Computed values

1. clean (-111)-oriented slab of monoclinic ZrO2, etch step *ZrF + HF(g) → *ZrF-F + H (on 1 O) (HF splitting its H-F bond; once the site has reacted with 1 HF), 1.33 nm^2 surface supercell: HSE06-D3(BJ)//r²SCAN+rVV10 (remark: not checked against measurements; a higher saddle may lie on the way; the saddle covers only a later part of the step) activation barrier (from the start of the path) 0.13 eV, transition-state energy (relative to the separated reactants) -1.38 eV, overall barrier (largest rise from any state to a later one) 0.13 eV
2. amorphous InGaZnO4 of low density (5.24 g/cm³), Zn atom (neighbours O at 1.89, 1.92, 2.05 and 2.08 Å; nearest metal In at 2.92 Å; 2.36 Å from the defect) at interstitial H (charge +1; as a hydroxyl; nearest metals Zn at 2.4 Å, In at 2.5 Å, In at 2.7 Å, In at 2.7 Å and Zn at 3.6 Å): HSE06 ΔSCF on r²SCAN geometries (remark: not checked against measurements; a learned potential made the glass; without the cell's charged background, about 0.2 eV higher per unit of positive charge) core-level Zn 2p binding-energy shift (relative to its element's mean in the defect-free film) -0.03 eV
3. polar orthorhombic (Pca21) HfO2 with Y on 6.25% of the cation sites and compensating vacancies on 1.56% of the O sites, (111) film at -2% biaxial strain, one quasi-random Hf30Y2O63 cell, single domain, axis 1 the long one and 3 along the polarization as counted from fluorite: DFT (PBEsol) (remark: not checked against measurements) piezoelectric constant d33,f of a clamped film (along its normal) -2.84 pm/V
4. SiO2(101) surface (α-cristobalite) bearing 4.9 OH/nm² as single silanols, reaction O-SiMe3* + Al2Me6 → O-Al2Me5* + SiMe4 (inhibitor's displacement; following O-H* + SiMe3(NMe2) → O-SiMe3* + HNMe2; the grafted Si is bonded to one O of the surface), periodic surface cell, 1.63 nm²: rev-vdW-DF2//r²SCAN+rVV10 (remark: not checked against measurements; a higher saddle may lie on the way) activation barrier (from the adsorbed state) 2.13 eV, transition-state energy (relative to the separated reactants) 1.43 eV, reverse barrier (from the adsorbed products) 2.28 eV, overall barrier (largest rise from any state to a later one, desorption included) 2.13 eV
5. the transition state of the gas-phase reaction Hf(MeCp)2(CH3)2 + SiH3NHSiH3 → Hf(N(SiH3)2)(MeCp)(CH3)2 + MeCpH, singlet path; second reactant: a molecular model of an imide bridge; surface modeled: silicon nitride; MeCpH: 1-methylcyclopentadiene: ωB97X-D3(BJ) Hf-C distance (breaking bond) 2.67 Å, Hf-C Mayer bond order (breaking bond) 0.65, H-N distance (breaking bond) 1.40 Å, H-N Mayer bond order (breaking bond) 0.27, Hf-N distance (forming bond) 2.21 Å, Hf-N Mayer bond order (forming bond) 0.58
6. Nb at the Mo/SiO2 coincidence phase boundary, (110) plane of Mo against the O-terminated (0001) plane of α-quartz SiO2, 1 solute per 1.19 nm², 17:6 surface unit cell match, twist angle 4.7°, SiO2 strain -0.9% and -4.3%: DFT (r2SCAN) (remark: not checked against measurements; an idealized interface, with no sites tried inside the SiO2; the partner has distorted) segregation energy from a substitutional site in bulk Mo (negative if bound) (most stable site) -0.71 eV
7. polar orthorhombic (Pca21) HfO2 with Dy on 12.5% of the cation sites and compensating vacancies on 3.12% of the O sites, stress-free, one quasi-random Hf28Dy4O62 cell: DFT (PBEsol) (remark: not checked against measurements) lattice constant a 5.243 Å, lattice constant b 5.058 Å, lattice constant c 5.107 Å
8. boron nitride (space group F-43m), H interstitial, minimum-energy configuration at every charge state: hybrid DFT (HSE06) (remark: not checked against measurements) lowest principal value of the elastic dipole (positive if it expands the crystal) (charge -1, Fermi level at the valence band top) 10.4 eV, middle principal value of the elastic dipole (positive if it expands the crystal) (charge -1, Fermi level at the valence band top) 10.4 eV, highest principal value of the elastic dipole (positive if it expands the crystal) (charge -1, Fermi level at the valence band top) 13.7 eV
9. HfO2 on InP(001) (In-term.), mean line of the regular O atoms inside the amorphous HfO2 in a stack: PBEsol ΔSCF on HSE06 geometries (remark: one small model of the interface) core-level O 1s binding energy (from the valence band maximum of InP, calibrated to one measured line) 529.64 eV
10. diffusion of the Al self-interstitial along the coincidence interface of Al-terminated θ-CuAl2(001) with O-terminated α-quartz SiO2(0001), 3:5 lattice match, 15° rotation, strains of 3.5% and -0.4% in SiO2: RPBE (remark: the same calculation in r2SCAN missed its lab check; an idealized interface; may depend on the cell's width; the defect's lowest form includes an antisite, and might come apart) migration barrier in the easiest direction minus the bulk's 0.30 eV, migration barrier in the easiest direction minus the bulk's, plus the segregation energy -0.78 eV
11. gas-phase reaction e + MoF4Cl → MoF3Cl + F⁺ + 2e: B2GP-PLYP-D3(BJ)//ωB97X-D3(BJ) (remark: not checked against measurements) thermochemical threshold energy at 0 K 21.26 eV
12. ZrO2:(La,Ta) in the polar Pca2₁ phase, on 3.12% and 3.12% of cation sites respectively, stress-free boundary conditions, one quasirandom Zr30LaTaO64 simulation cell, whole-cell polarization switching that swaps polar and spacer layers: DFT (PBEsol) (remark: not checked against measurements; the saddle didn't fully converge; the band's highest image may be no saddle; another path to the same state is lower) switching barrier 94.5 meV per formula unit
13. amorphous InGaZnO_x (In/Ga/Zn molar ratio 2/1/1), O atom (bonded to 1 In, 1 Ga and 1 Zn; 3.43 Å from the defect) at interstitial H (charge -1; as H on metal; nearest metals In at 1.7 Å, In at 2.1 Å, Zn at 2.5 Å, In at 3.2 Å and In at 3.4 Å): DFT (r2SCAN) (remark: not checked against measurements; a learned potential made the glass; usually not the lowest form at this charge; includes a lasting rearrangement of the glass; without the cell's charged background, about 0.2 eV higher per unit of positive charge; with the core hole its sign may differ) initial-state O 1s binding-energy shift (relative to its element's mean in the defect-free film) -0.42 eV, initial-state O 1s binding-energy shift (relative to the same atom without the defect) -0.23 eV
14. polar orthorhombic hafnium(IV) oxide (space group Pca21), Hf-site Ti, minimum-energy configuration at every charge state: DFT (r2SCAN) (remark: not checked against measurements) relaxation volume (charge -1, Fermi level at the valence band top) -1.1 Å³, relaxation volume (charge -1, Fermi level at the conduction band bottom) -2.9 Å³
15. single Sn atom on suspended single-layer InSe with one V_Se in the top face: HSE06+rVV10 on r²SCAN+rVV10 geometries (remark: not checked against measurements; a trap on the path costs more to leave; assumes that the spin changes freely) barrier to pass through the sheet from where it lands (from above) 2.25 eV, barrier to pass through the sheet from where it lands (from below) 1.78 eV
16. gaseous CF3⁺, singlet, cation of: trifluoromethyl radical: ωB97X-D3(BJ) C-F distance (center to ligand) 1.235 Å, F-C-F angle 120 degrees